DFT results

Compound & Space group & System & Method & Remark & Result \\
\hline
hexagonal Mg6ZnIn2 & P-62m & - & MS2 & - & electronic density of states near the Fermi level (within about 0.4 eV) 0.392 states/eV per atom \\
tetragonal TiWCr2N2 & P4mm & - & r²SCAN & - & electronic density of states near the Fermi level (within about 0.4 eV) 0.398 states/eV per atom \\
tetragonal BaMg6Ag2 & P4/mmm & - & r²SCAN+SOC & - & electronic density of states near the Fermi level (within about 0.4 eV) 0.472 states/eV per atom \\
monoclinic Sr2Rh2Ga3 & C2/m & Cu atom occupying a Rh lattice site, substitution level 1/8 & HSE & doubtful: the cells may differ in a second way, such as a distortion that only some of them made, so their differences needn't come from the stated change & electronic density of states near the Fermi level (within about 0.4 eV) 0.332 states/eV per atom \\
tetragonal TiTe & P4/nmm & neutral vacant Te site, 32 atoms/cell & r²SCAN+D3(BJ) & - & electronic density of states near the Fermi level (within about 0.4 eV) 0.713 states/eV per atom \\
orthorhombic La2Pd3AgGe4 & C222 & - & HSE & - & electronic density of states near the Fermi level (within about 0.4 eV) 0.385 states/eV per atom \\
hexagonal Ni3In & P63/mmc & - & GGA-PBEsol & - & electronic density of states near the Fermi level (within about 0.4 eV) 1.170 states/eV per atom; max. atomic spin moment ms 0.174 μ_B \\
Mg9Si5 & P63/m & In substituting for Mg (4-fold site), 1 in 18 & HSEsol & - & electronic density of states near the Fermi level (within about 0.4 eV) 0.193 states/eV per atom \\